Formula	Space group	Method	Remark	Transverse speed of sound in a polycrystal [km/s]	Elastic Debye temperature [K]
Cu3AgSb4S8	No. 6	PET-MAD-S 1.6 (machine-learned potential)	-	2.067	245.9
Pd3RhNi4As2P2	No. 107	PET-OMat-S (machine-learned potential)	-	1.730	246.2
Ta-Ti-W-Mo compound TaTiW2Mo2	No. 139	EAM (force field)	-	2.795	366.0
Au-Ga-Pb compound Au5Ga2Pb2	No. 12	DFT (PBEsol)	-	1.167	143.2
Rh3Ni2Pt2	Cmcm	PET-OMat-S (machine-learned potential)	-	2.643	367.7
In-Ga-Sn-Pb compound In9GaSnPb	No. 25	PET-OMAD-S (machine-learned potential)	doubtful: it relaxed to a cell whose proportions differ from the given one's by over 8%	0.815	93.79
Li-Ca-Sc compound LiCa4Sc3	No. 65	hybrid DFT (HSE06)	-	2.010	211.0
zinc cadmium mercury telluride (ZnCd2HgTe4)	No. 111	Stillinger-Weber (force field)	-	1.716	179.3
calcium yttrium selenide (CaY2Se4)	No. 74	DFT (PBEsol)	-	2.564	280.8
MgGePAs	No. 24	DFT (PBEsol)	-	2.755	321.4
Mn-Fe-Pt-Ni compound Mn4FePtNi4	No. 83	DFT (PBEsol)	-	2.533	368.2
Ta8B3P	P422	PET-MAD-S 1.6 (machine-learned potential)	-	3.124	427.1
rubidium potassium niobium oxide (Rb2KNb3O9)	No. 156	SevenNet-0+D3(BJ) (machine-learned potential)	-	2.308	324.5
Fe-Pt-Cu-Ni compound Fe2Pt2Cu5Ni	No. 6	MACE-MPA-0 (machine-learned potential)	-	2.324	330.1
Sc8As4SbPSe2	No. 12	PET-MAD-S 1.6 (machine-learned potential)	-	3.430	410.0
Ti-Zr-Co-Rh compound Ti4Zr2CoRh5	No. 139	MACE-MPA-0 (machine-learned potential)	-	2.030	273.2
Ta-Mn-Ni-Au compound Ta4Mn6NiAu	No. 164	MACE-MPA-0 (machine-learned potential)	-	2.145	300.9
Mn-Co-Ni-Al compound Mn3CoNi4Al8	No. 139	MACE-MPA-0 (machine-learned potential)	-	3.518	505.7
Mn4FeRu3Ni4Ga4	P-43m	DFT (LDA)	-	2.914	427.7
SnGe3S2TeSe	No. 8	PET-OMat-S (machine-learned potential)	-	1.857	210.7
La4Y4Sn3GeO2	No. 38	SevenNet-0 (machine-learned potential)	-	1.700	190.8
nickel palladium germanide (Ni3PdGe4)	No. 9	MACE-MPA-0 (machine-learned potential)	-	2.376	325.5
Y2Co2In	P4/mbm	DFT (r2SCAN)	doubtful: it relaxed to a cell whose proportions differ from the given one's by over 8%	2.373	287.2
Zr3PtRhPdAlIn2	Pm	DFT (PBEsol)	-	2.697	340.5